First-principles data

Compound  Space group  System  Method  Atomic volume [A^3/atom]
Ni1 Pd1 Pt2 Si4  Pm, monoclinic  biaxial ε_∥ = +0.75%, (001) plane  GGA-PBEsol  14.2